{"compound": "Ge2CO2", "space_group": "I-4m2", "system": "neutral Ge vacancy, 25-atom cell", "method": "HSE06@PBE", "remark": "doubtful", "calculated widest gap near the Fermi level [eV]": 1.378}
{"compound": "(101) tetragonal SrBaH₄ surface", "space_group": "P4/mmm", "system": "film thickness 14.1 Å", "method": "PBEsol", "ionization energy [eV]": 4.00}
{"compound": "rhombohedral Bi2Se3", "space_group": "R-3m", "system": "sheet, 1 layer", "method": "PBEsol+D3", "electron affinity [eV]": 5.11}
{"compound": "rhombohedral Mg₂GeSiO₆", "space_group": "R3", "system": "neutral germanium vacancy (V(Ge)), 40 atoms/cell", "method": "PBE", "mean outward shift of the defect site's first shell of neighbours [Å]": 0.201, "largest shift of a host atom [Å]": 0.354}
{"compound": "NaBi", "system": "(110) slab, parent-cubic {100} orientation, thickness of about 14 Å, with replacement of the outermost sodium by cadmium", "method": "PBEsol", "work function [eV]": 4.26}
{"compound": "Ag3Au2CuSn6", "space_group": "R-3", "method": "RPBE", "density of states within about 0.4 eV of the Fermi level [states/eV per atom]": 0.364}
{"compound": "tetragonal Pd₂GeSi", "space_group": "P4/mmm", "method": "PET-MAD-S 1.6 (machine-learned potential)", "formation energy [eV per atom]": -0.24}
{"compound": "orthorhombic PtSi", "space_group": "Pnma", "system": "(001) surface, 5.9 Å film", "method": "PW91", "density of states within about 0.2 eV of the Fermi level [states/eV per atom]": 0.521}
{"compound": "rhombohedral Tl₃GaAl₄", "space_group": "R3̄m", "method": "MACE-MPA-0 (machine-learned potential)", "bulk modulus [GPa]": 40}
{"compound": "L11 CoPt", "method": "PET-OMat-S (machine-learned potential)", "formation energy [eV per atom]": -0.04, "expt.": "CoPt (P4/mmm): formation enthalpy = -26.8 kJ/mol (ordered)"}
{"compound": "linnaeite (tricobalt tetrasulfide)", "method": "SevenNet-0 (machine-learned potential)", "formation energy [eV per atom]": -0.46, "expt.": "formation enthalpy = -358.99 kJ/mol (298 K)"}
{"compound": "C54 TiSi2", "space_group": "Fddd", "system": "(001) surface, 10.6 Å film", "method": "PBE", "density of states within about 0.2 eV of the Fermi level [states/eV per atom]": 0.591}
{"compound": "rhombohedral MnBiSbTe₄", "space_group": "R3m", "system": "two-dimensional crystal, 2L", "method": "PBE+D3(BJ)", "electron affinity [eV]": 4.06}
{"compound": "chlorargyrite (silver chloride)", "system": "neutral chlorine vacancy (V(Cl)), supercell of 32 atoms, under silver-rich conditions", "method": "PBE", "formation energy [eV]": 0.65}
{"compound": "GeSiO4", "space_group": "P-421m", "system": "Ga substituting for Ge, 1 in 4", "method": "PET-MAD-S 1.6 (machine-learned potential)", "substitution energy [eV]": 1.36}
{"compound": "monoclinic gold monoselenide", "space_group": "C2/m", "method": "PBEsol", "shortest distance between two atoms [Å]": 2.451}